DFT results

With PBEsol ΔSCF on r2SCAN+rVV10 geometries, we obtain for a surface Cu atom (bonded to 9 Cu, and to O of the adsorbate; 0.1 Å above the adsorbate-free surface's top heavy atom; one of 3 alike) beside intact adsorbed Ti(OiPr)4 on bare (111)-oriented copper surface (surface coverage 0.67 nm⁻²) (remark: its lab check passed, but had no case like this) an EB(Cu 2p3/2) (EF = 0, calibrated to one experimental line) of 932.53 eV and a ΔBE(Cu 2p3/2) vs. the substrate peak of -0.28 eV.